DFT results

With DFT (r2SCAN), we obtain for Pa8Ni6In (R-3, #148) a net moment of 0.00 μB per atom.
Calculations on AlO(OH) (Fdd2, #43) with DFT (r2SCAN) yield a net moment of 0.00 μB per atom.
With DFT (r2SCAN), we obtain for LaEuO2Se (I4mm, #107) a net moment of 1.20 μB per atom.
With DFT (r2SCAN), we obtain for KLiZnTe2 (I-4m2, #119) a net moment of 0.00 μB per atom.